compound, case, theory, length of the Mo–N bond that is cleaved in the reaction [Å], Mayer bond index of the Mo-N bond that the reaction cleaves, length of the H–O bond that is cleaved in the reaction [Å], Mayer bond index of the H-O bond that the reaction cleaves, r(Mo–O) for the bond made in the reaction [Å], Mayer bond order (MBO) of the Mo–O bond created during the reaction
the reactant complex of the gas-phase protolysis Mo((CH3)3CN)2(N(CH3)2)2 + CH3OH → Mo((CH3)3CN)2(N(CH3)2)(CH3O) + HN(CH3)2, singlet, ωB97X-D3(BJ), 1.98, 0.71, 0.98, 0.89, 3.70, 0.06